DFT results

a free-standing (-111) film of 5 cation layers cut from monoclinic (P21/c) ZrO2, with 3 H2O taken up on each face per 44 Å² cell
functional: r2SCAN+rVV10
remark: not checked against measurements
layer-averaged cation Bader charge (cation layer 1 from the surface, mean of top and bottom): 2.68 e
layer-averaged cation Bader charge (cation layer 2 from the surface, mean of top and bottom): 2.68 e
layer-averaged cation Bader charge (cation layer 3 from the surface, mean of top and bottom): 2.68 e

freestanding (100)-oriented Hf$_{0.5}$Zr$_{0.5}$O$_2$ thin film 6 cation layers thick, cut from the ferroelectric orthorhombic Pca2_1 phase, polar axis c, Hf and Zr in alternate planes, with 1 × (O replaced by 2 Cl) on each face per 26 Å² cell
functional: r2SCAN+rVV10
remark: not checked against measurements
average cation Bader charge in cation layer 1 (counted from the positive polar surface): 2.56 e
average cation Bader charge in cation layer 2 (counted from the positive polar surface): 2.67 e
average cation Bader charge in cation layer 3 (counted from the positive polar surface): 2.67 e
average cation Bader charge in cation layer 4 (counted from the positive polar surface): 2.67 e
average cation Bader charge in cation layer 5 (counted from the positive polar surface): 2.67 e
average cation Bader charge in cation layer 6 (counted from the positive polar surface): 2.55 e

freestanding (001)-oriented monoclinic HfO$_2$ (P21/c) thin film with a thickness of 6 cation layers, 2×1 cell, bare
functional: r2SCAN+rVV10
remark: not checked against measurements
layer-averaged cation Bader charge (cation layer 1 from the surface, mean of top and bottom): 2.59 e
layer-averaged cation Bader charge (cation layer 2 from the surface, mean of top and bottom): 2.65 e
layer-averaged cation Bader charge (cation layer 3 from the surface, mean of top and bottom): 2.65 e